DFT results

[r²SCAN] tetragonal LiMnP (P4/nmm): effective hole mass parallel to the ab plane = 0.72 m₀, hole effective mass along c = 5.2 m₀
[r2SCAN+rVV10] C4H5LiO2 (C2/c): K0 = 17 GPa
[r2SCAN+rVV10] triclinic TlAg2AuBr8 (P-1): number of 6s electrons per thallium atom in filled states = 1.2, centre of gravity of the occupied Tl 6s states with respect to the top of the valence band = -6.05 eV, number of 6p electrons per thallium atom in filled states = 1.4, number of 4d electrons per silver atom in filled states = 9.9, centre of gravity of the occupied Ag 4d states with respect to the top of the valence band = -2.04 eV, number of 5d electrons per gold atom in filled states = 9.2
[r2SCAN+U] monoclinic ZnUF6 (C2/m): mean atoms-in-molecules (AIM) basin volume for Zn = 8.5 Å^3, mean atoms-in-molecules (AIM) basin volume for U = 17.8 Å^3, mean atoms-in-molecules (AIM) basin volume for F = 16.7 Å^3
[r2SCAN+rVV10] monoclinic SrSiAs2 (C2/c): hole effective mass at 2° from the normal to the bc plane = 1.3 m₀, hole effective mass along the b axis = 1.7 m₀, mh at 2° to [001] = 3.9 m₀
[r²SCAN] orthorhombic ScRu3Al2 (Cmmm): number of 3d electrons per scandium atom in filled states = 1.8, centroid of the occupied Sc 3d PDOS (EF = 0) = -2.15 eV, number of 4d electrons per ruthenium atom in filled states = 7.5, centroid of the occupied Ru 4d PDOS (EF = 0) = -1.98 eV, number of 3p electrons per aluminum atom in filled states = 2.1, centroid of the occupied Al 3p PDOS (EF = 0) = -3.19 eV
[r²SCAN] orthorhombic Sc2Zn3Sn (Fmmm): density of states at the Fermi level with spin-orbit coupling = 0.52 per eV per atom
[r2SCAN+rVV10] orthorhombic Sr2CaN (Immm): real permittivity ε′ at 633 nm = 1.9, ε2 at 633 nm = 3.2